Computed values

According to HISS, an O vacancy with added H near the interface of SiO2 on relaxed Si0.25Ge0.75(001) (0.0 Å into the amorphous SiO2 from interface 1) (remark: one site in one model; not checked against measurements) has a passivation energy ΔE_pass w.r.t. molecular H2 at EF − E_VBM = Eg/2 in Si0.25Ge0.75 (< 0 if exothermic) of 1.06 eV.